r²SCAN run on Mn at the Σ7 (321)[-111] symmetric tilt grain boundary in bcc Mo, substituting for Mo, 2.69 solute atoms per nm² (remark: the solute changed the boundary's structure) finished: shortest Mn-Mo distance = 2.45 Å, Bader charge of the Mn solute = -0.04 e, expansion normal to the boundary, relative to the clean one = -0.15 Å